First-principles data

| Compound | System | Functional | Remark | ¹⁷O quadrupolar coupling constant C_Q [MHz] |
|---|---|---|---|---|
| InGaZnO4 in a low-density amorphous state at 4.75 g/cm³ | O atom (bonded to 1 In, 1 Ga and 1 Zn; to 1 Ga and 2 Zn without the defect; 3.01 Å from the defect) at interstitial H (charge -1; as H on metal; nearest metals Zn at 1.6 Å, Zn at 1.7 Å, Ga at 3.7 Å, In at 3.8 Å and Zn at 3.9 Å) | LAK on r2SCAN geometries | such values missed their lab check; a learned potential made the glass; usually not the lowest form at this charge; includes a lasting rearrangement of the glass; the sign means little, as η is near 1 | -3.85 |